RPBE predicts that F$_{2}$ on Ru(0001) precovered with 0.25 ML O in hcp sites, (2×2) cell (coverage 0.99 per nm², reacted: split into 2 × F (on Ru), 1 F-F bond opened) has a shortest bond from adsorbate F to surface Ru of 1.95 Å.